## the reaction cyclo[CCCHCH(O)CHCH]* → cyclo[CCCCHCH(O)CH]* + H* on Mo(110)
rev-vdW-DF2 results
remark: this method missed its lab check
ETS − EIS, with the adsorbed reactant as initial state: 1.34 eV

## Ru(CH3C(O)CHC(CH2)O)(acac) dissociation to Ru(acac) + CH3C(O)CHC(CH2)O (all species adsorbed on Ru(10-11)), acac: acetylacetonate
r²SCAN+rVV10//rev-vdW-DF2 results
remark: the same calculation in rev-vdW-DF2 missed its lab check
ETS − EIS, with the adsorbed reactant as initial state: 1.60 eV